Computed values

Crystal & Space group & Case & Method & Result \\
\hline
tetragonal VSiP & P4/nmm & - & r²SCAN & calculated density 4.608 g cm⁻³; nearest-neighbor distance averaged over all atoms 2.442 angstrom; lattice constant a 3.303 angstrom; cell parameter along the c axis 7.268 angstrom; average V-site bond length (9 nearest neighbors) 2.521 angstrom \\
orthorhombic HfCoNiSi$_2$ & Cccm & - & r²SCAN & lattice constant a 5.209 angstrom; cell length b 9.646 angstrom; cell parameter along the c axis 5.236 angstrom; calculated density 8.893 g cm⁻³; nearest-neighbor distance averaged over all atoms 2.351 angstrom \\
tetragonal Co$_3$PtNi$_2$ & I4$_1$/amd & +1.2% (001) biaxial strain & GGA-PBEsol & volume per atom 11.4 Å³ per atom \\
hexagonal MnGa$_2$Al$_6$ & P$\bar{6}$ & - & HSE & calculated electronic band gap 0.00 eV \\